Within r2SCAN+rVV10, Hf2PtPd (P4/mmm) is found to have a heat of formation of -0.9 eV atom⁻¹.
Mg6GaSn (P4/mmm) was studied in HSE03, where its computed Eg equals 0.0 eV.